{"compound": "CuAu4Si", "space_group": "Cmmm", "method": "DFT (PBEsol)", "calculated band gap [eV]": 0.00}
{"compound": "A-type Y2O3", "space_group": "P-3m1", "system": "+5.4% shear strain between [0001] and [11-20]", "method": "HSE06 hybrid DFT", "calculated band gap [eV]": 5.70, "experimental value": "unstrained Y2O3 (Ia-3): band gap = 5.6 eV (approximate)"}
{"compound": "AlB2", "space_group": "P6/mmm", "method": "rVV10", "calculated band gap [eV]": 0.00}
{"compound": "ordered Sc0.2Ga0.8N", "space_group": "I-4m2", "system": "on the lattice of ScAl4N5", "method": "optB88-vdW", "calculated band gap [eV]": 2.14}